Computed values

formula  symmetry  case  method  BEEF-vdW-computed energy of adsorption for COOH [eV]
Ag2Au8In  C2/m  (100) surface  BEEF-vdW, on RPBE's structures  -0.25